- Nb2V2CN3 in Imm2: r²SCAN cell volume per atom 9.9 Å3/atom